Computed values

AgGaCl4 (P-42c) by r2SCAN+rVV10 -> formation energy -1.15 eV/atom